Q: What does GGA-PBEsol give for the Σ57 (871)[-111] symmetric tilt grain boundary in fcc Cu (remark: the same calculation in r2SCAN missed its lab check; a lower structure may exist; may depend on the cell's size)?
A: The excess energy of the grain boundary per unit area is 0.694 J m⁻².